Simulation summary

| formula | symmetry | system | theory | remark | computed E_gap [eV] |
|---|---|---|---|---|---|
| monoclinic Cu5Pd7 (100) surface | C2/m | 10.8 Å thick | HSE06 | - | 0.00 |
| cubic MnCr2V (110) surface | F-43m | 8.0 Å thick | PBEsol | doubtful | 0.00 |
| orthorhombic Al2SSe2 | Imm2 | - | PBEsol | - | 2.08 |
| orthorhombic Ga3In2P4As (100) surface | Imm2 | 8.0 Å thick | MS0 | - | 1.37 |